crystal	symmetry	case	experiment	theory	remark	result
Ti7NiSi8	Cm	+1.6% biaxial strain in the (100) plane	-	MACE-MPA-0 (machine-learned potential)	-	energy relative to the unstrained structure 5.165 meV atom⁻¹; mean in-plane stress (negative in compression) 3.518 GPa
MgZnO2	Cm	at 3 GPa	Mg0.5Zn0.5O (alloy): band gap 4.5 eV (film, metastable solid solution)	mBJ	-	computed band gap E$_g$ 3.84 eV
Hf$_3$CN$_2$	#10	+2% isotropic strain within the (100) plane	-	DFT-r2SCAN	-	largest Hf–ligand distance in the first coordination shell 2.332 Å; lattice strain perpendicular to the (100) planes -1.069 %
hexabromodisilane (SiBr$_3$)	#12	[100], [010] shear strain component = +3.38%	-	rev-vdW-DF2	without LO-TO splitting	highest optical phonon frequency at Γ 534 cm⁻¹
In3GaAs2Sb2	P-4m2	+0.75% biaxial strain in the (001) plane	-	DFT-PBE	-	energy relative to the unstrained structure 0.693 meV atom⁻¹; mean in-plane stress (negative in compression) 0.483 GPa
AlTa$_2$N$_3$	#71	at p = 8 GPa	-	DFT-PBEsol	-	cell length a 2.892 Å; unit cell dimension b 4.210 Å; c 9.456 Å; crystallographic density D$_x$ 12.43 g/cm3; mean nearest-neighbour (NN) spacing 2.049 Å; average distance from the Ta site to its 6 nearest neighbors 2.192 Å
BaLu2Co2O7	C2/m	-	-	PBE+U	-	cell length a 5.520 Å; unit cell dimension b 19.35 Å; c 5.431 Å; β (conventional cell) 90.10 deg
cupric oxide (CuO)	#131	-3% isotropic strain within the (001) plane	-	optB86b-vdW	-	computed band gap E$_g$ 0.00 eV
potassium yttrium tetrafluoride (KYF$_4$)	#166	-	-	DFT-PBE	doubtful	hole effective mass (harmonic mean over directions) 4.393 mₑ
In$_2$BeP$_2$S	#187	-	-	DFT-PBE	-	mean atomic volume 23.3 Å3/atom
InCo$_4$Ge$_3$	#146	-	-	DFT-r2SCAN	doubtful: it includes the strain energy of another functional's geometry	E$_{form}$ 0.04 eV/atom
NbWS$_2$Se$_2$	#156	+3% isotropic strain within the (0001) plane	-	GFN1-xTB (tight binding)	-	computed band gap E$_g$ 0.00 eV